[HSE] near-interfacial C DB (three back bonds to Si) with added H in a stack of SiO2 on {0001}-oriented 4H-SiC, 0.9 Å into the 4H-SiC from interface 2, the C face, (000-1), of 4H-SiC against SiO2 (remark: one site in one model; a lower structure may be missing; this method missed its lab check): binding energy (positive if bound) relative to interstitial H 7.0 Å into the 4H-SiC (Fermi level at the VBM of 4H-SiC) = 2.78 eV, binding energy (positive if bound) relative to interstitial H 7.0 Å into the 4H-SiC (Fermi level at mid-gap of 4H-SiC) = 4.35 eV, binding energy (positive if bound) relative to interstitial H 7.0 Å into the 4H-SiC (Fermi level at the CBM of 4H-SiC) = 1.94 eV